formula; space group; case; method; result
Sr4SnSe2S3; R-3m; -; DFT (r2SCAN); "shear modulus 32 GPa; Young's modulus 80 GPa"
W4Co2InSn; Cmcm; (010) surface plane, slab: large; RPBE; adsorption energy of NH3 by RPBE -0.44 eV